First-principles data

Na4Cu2O3 (#63), temperature: 300; r2SCAN+U; lattice thermal conductivity along c at 300 K by the Boltzmann equation in r2SCAN+U: 3.70 W/(m K)
3R-copper indium oxide, temperature: 300; r2SCAN+U; lattice thermal conductivity along c at 300 K by the Boltzmann equation in r2SCAN+U: 38.16 W/(m K)
Hf3V4O16 (#122), temperature: 300; r2SCAN+U; lattice thermal conductivity along c at 300 K by the Boltzmann equation in r2SCAN+U: 1.80 W/(m K)
RbNi2GaO6 (#12), temperature: 300; r2SCAN+U; lattice thermal conductivity along c at 300 K by the Boltzmann equation in r2SCAN+U: 2.68 W/(m K)
CaV2O6 (calcium metavanadate) (#12), temperature: 300; r2SCAN+U; lattice thermal conductivity along c at 300 K by the Boltzmann equation in r2SCAN+U: 3.23 W/(m K)
CaTiCl6 (#148), temperature: 300, grain: 20; r2SCAN+U+rVV10; lattice thermal conductivity along c at 300 K by the Boltzmann equation in r2SCAN+U: 1.82 W/(m K)
NiO2 (nickel(IV) oxide) (#62), temperature: 300; r2SCAN+U; lattice thermal conductivity along c at 300 K by the Boltzmann equation in r2SCAN+U: 143.86 W/(m K)
NaAgCo2O4 (#164), temperature: 300; r2SCAN+U; lattice thermal conductivity along c at 300 K by the Boltzmann equation in r2SCAN+U: 12.49 W/(m K)
SrMgMo3O8 (#186), temperature: 300; r2SCAN+U; lattice thermal conductivity along c at 300 K by the Boltzmann equation in r2SCAN+U: 3.51 W/(m K)
delafossite copper(I) gallium oxide, temperature: 300; r2SCAN+U; lattice thermal conductivity along c at 300 K by the Boltzmann equation in r2SCAN+U: 41.82 W/(m K); rise in the lattice thermal conductivity in r2SCAN+U at 300 K with one isotope of each element: 1.8 %
KPb2MgZnV3O12 (#88), temperature: 300; r2SCAN+U; lattice thermal conductivity along c at 300 K by the Boltzmann equation in r2SCAN+U: 0.84 W/(m K)
2H delafossite copper(I) aluminate, temperature: 300, grain: 20; r2SCAN+U; lattice thermal conductivity along c at 300 K by the Boltzmann equation in r2SCAN+U: 79.43 W/(m K); vs measured: CuAlO2 (delafossite, R-3m): thermal conductivity 3.5 W/(m K) (298 K)